Simulation summary

HSE03 gives a two-dimensional crystal of InGaSSe (R3m, No. 160) (4 layers) a conduction band minimum below the vacuum level of 4.48 eV.